Simulation summary

Q: What does optB88-vdW//r2SCAN+rVV10 give for the reaction [C5H14NSi]* + Hf(NEtMe)4 → NEtMe* + [C5H14NSi]Hf(NEtMe)3* (Hf(NEtMe)4 = tetrakis(ethylmethylamido)hafnium) at a full inhibitor layer of (dimethylamino)trimethylsilane (bound by SiMe3(NMe2) → SiC5H14N* + ½ H2; 2.0 per nm²) on bare W(110) surface (1.48 nm² cell) (remark: not checked against measurements; from a constrained structure, not a true saddle)?
A: The transition-state level, with the zero of energy at the separated reactants is 1.55 eV.